{"formula": "LiNa2AgO2", "sg": "C2/c", "xc": "GGA-PBE", "remark": "doubtful", "hole effective mass (harmonic mean over directions) [mₑ]": 2.277}
{"formula": "CoNiGeSi(110)", "sg": "Pmm2", "case": "t_film = 4.4 Å", "xc": "GGA-PBEsol", "workfunction [eV]": 4.95}